r2SCAN meta-GGA gives N on O's site next to Y on Zr's site in HfZrO4 (Pc) (polar orthorhombic phase, Hf and Zr in alternate (001) planes, charge 0, on the O site with 2 Hf at 2.04 to 2.13 Å and 1 Zr at 2.17 Å) (remark: such values missed their lab check) an initial-state O 1s binding-energy shift from the perfect crystal (one atom 2.3 Å from the defect's centre, the lower in value of 2 sorts there) of -0.37 eV, an initial-state O 1s binding-energy shift from the perfect crystal (one atom 2.3 Å from the defect's centre, the higher in value of 2 sorts there) of -0.09 eV, an initial-state O 1s binding-energy shift from the perfect crystal (one atom 2.4 Å from the defect's centre) of 1.86 eV, an initial-state O 1s binding-energy shift from the perfect crystal (one atom 2.5 Å from the defect's centre) of -0.44 eV, an initial-state O 1s binding-energy shift from the perfect crystal (one atom 2.6 Å from the defect's centre) of -0.29 eV and an initial-state O 1s binding-energy shift from the perfect crystal (one atom 2.7 Å from the defect's centre) of 0.22 eV.
r2SCAN meta-GGA gives Ca on Hf's site next to interstitial Li in monoclinic HfO2 (P21/c) (charge -1) (remark: such values missed their lab check) an initial-state O 1s binding-energy shift from the perfect crystal (one atom 1.8 Å from the defect's centre, the lower in value of 2 sorts there) of -0.70 eV, an initial-state O 1s binding-energy shift from the perfect crystal (one atom 1.8 Å from the defect's centre, the higher in value of 2 sorts there) of -0.59 eV, an initial-state O 1s binding-energy shift from the perfect crystal (one atom 2.0 Å from the defect's centre) of -0.49 eV, an initial-state O 1s binding-energy shift from the perfect crystal (one atom 2.4 Å from the defect's centre) of -0.59 eV, an initial-state O 1s binding-energy shift from the perfect crystal (one atom 2.9 Å from the defect's centre, the lower in value of 2 sorts there) of -0.60 eV and an initial-state O 1s binding-energy shift from the perfect crystal (mean over 2 atoms 2.9 Å from the defect's centre, the higher in value of 2 sorts there) of -0.03 eV.
r2SCAN meta-GGA predicts that the Si-Zr pair (Si_La–Zr_La) in hexagonal lanthana (P-3m1, no. 164) (charge +2) (remark: such values missed their lab check) has an initial-state O 1s binding-energy shift from the perfect crystal (one atom 0.9 Å from the defect's centre) of 0.94 eV, an initial-state O 1s binding-energy shift from the perfect crystal (one atom 2.1 Å from the defect's centre) of 0.46 eV, an initial-state O 1s binding-energy shift from the perfect crystal (mean over 2 atoms 2.6 Å from the defect's centre) of 0.44 eV, an initial-state O 1s binding-energy shift from the perfect crystal (mean over 2 atoms 2.9 Å from the defect's centre, the lower in value of 2 sorts there) of 0.49 eV, an initial-state O 1s binding-energy shift from the perfect crystal (mean over 2 atoms 2.9 Å from the defect's centre, the higher in value of 2 sorts there) of 0.72 eV and an initial-state O 1s binding-energy shift from the perfect crystal (one atom 3.8 Å from the defect's centre) of 0.73 eV.